crystal; case; theory; ⁶⁹Ga quadrupole coupling constant [MHz]; integrated spin magnetization in the atom's Voronoi volume [electrons]
GaN; gallium–nitrogen divacancy (V_Ga–V_N), charge +1, spin 1/2, about C1 symmetry, nucleus: Ga with 4 N at 1.93 to 1.96 Å, 1.93 Å from the atom with the most spin; DD-PBE0 on HSE06 geometries; 14.2; -0.005